Computed values

When monoclinic potassium actinium lanthanum sulfide K2AcLaS4 (space group P2/m, #10) is calculated with r2SCAN, the hole mass (harmonic mean over directions) is 0.831 m_e.
When tetragonal HgK2Se4Si (space group I-42m, #121) (+2.4% uniaxial strain along [001]) is calculated with vdW-DF2, the volume is 30.7 Å³/atom.
We ran PBEsol on WGe2 (space group I4/mmm) (+1% uniaxial strain along [110]) (remark: without LO-TO splitting) and found that its highest zone-center phonon is 269 cm-1.
We ran r2SCAN on monoclinic hafnium platinum sulfide HfPt2S6 (space group C2/m, #12) and found that its calculated smallest direct gap is 1.442 eV.
We ran PBEsol on ScY2N3 (space group Immm) (remark: doubtful: the gap is so narrow that the bands may be crossed or inverted) and found that its calculated smallest direct gap is 0.487 eV.
When Ti4CoIrAl4 (space group P-1) is calculated with LDA (remark: doubtful: it includes the strain energy of another functional's geometry), the formation energy is -0.47 eV/atom.
We ran rVV10 on monoclinic AgBrCl (space group P21/m, #11) and found that its volume is 26.3 Å³/atom.
When Y4Te3SeS3 (space group C2) is calculated with r2SCAN+SOC, the volume is 28.5 Å³/atom.
We ran HSE06 on Mg4Ag3In (space group P4/mmm) and found that its volume is 19.5 Å³/atom.
When rhombohedral gallium aluminum nitride Ga4Al3N7 (space group R3m, #160) is calculated with PET-OMat-S (machine-learned potential), the formation energy is -0.55 eV/atom.
When monoclinic tantalum sulfide Ta2S5 (space group C2/c, #15) is calculated with r2SCAN, the calculated smallest direct gap is 0.768 eV.
When rhombohedral AsBi2S (space group R-3m, #166) is calculated with MS-B86bl, the volume is 26.1 Å³/atom.
When wurtzite CdSe (space group P63mc, #186) (+2% biaxial strain in the (10-10) plane, other dimensions held) is calculated with HSEsol, the lowest optical phonon at the zone centre (negative if imaginary) is 39.44 cm⁻¹.
When monoclinic lanthanum bismuth oxide La3BiO3 (space group C2/m, #12) is calculated with PBEsol, the formation energy is -2.81 eV/atom.
When orthorhombic lutetium scandium germanide LuScGe2 (space group Amm2, #38) is calculated with AM05, the volume is 19.6 Å³/atom.
When zircon-type O4SiTi is calculated with r2SCAN, the shear modulus (Hill average) is 111.7 GPa, the Young's modulus (Hill average) is 291.1 GPa, the elastic constant C11 is 428.9 GPa, the elastic constant C12 is 100.6 GPa, the elastic constant C13 is 184.7 GPa and the elastic constant C33 is 433.5 GPa.
We ran r2SCAN on monoclinic Br2FeH4O2 (space group C2/m, #12) and found that its formation energy is -0.99 eV/atom.
We ran HSE06 on rhombohedral magnesium cadmium tungsten oxide MgCd2WO6 (space group R3, #146) (+3% shear strain between [0001] and [11-20]) and found that its calculated smallest direct gap is 4.064 eV.
We ran MACE-MPA-0 (machine-learned potential) on TaAlPt4 (space group F-43m) (remark: without LO-TO splitting) and found that its highest zone-center phonon is 283 cm-1.
When tetragonal potassium copper oxide KCuO (space group I4/mmm, #139) is calculated with r2SCAN (remark: without LO-TO splitting), the highest zone-center phonon is 608 cm-1.
We ran r2SCAN on rhombohedral rubidium potassium hydride Rb4KH5 (space group R-3m, #166) (-1% biaxial strain in the (0001) plane) and found that its lowest optical phonon at the zone centre (negative if imaginary) is 34.28 cm⁻¹, its mean electronic relative permittivity is 2.643, its long-wavelength refractive index (mean over directions) is 1.626 and its birefringence (extraordinary less ordinary index) is 0.002.
When orthorhombic Ga4PSb3 (space group Cmmm, #65) is calculated with LDA, the volume is 21.0 Å³/atom.
When rhombohedral lutetium rhodium fluoride LuRhF6 (space group R-3, #148) is calculated with PBEsol, the lattice constant a is 5.396 Å, the lattice constant c is 14.20 Å, the density is 5.450 g/cm³ and the mean distance to the nearest neighbour is 1.988 Å.
We ran PBEsol on monoclinic mercury thallium lead bromide HgTl2PbBr4 (space group C2/m, #12) (-2.25% biaxial strain in the (010) plane, other dimensions held) and found that its calculated smallest direct gap is 1.791 eV.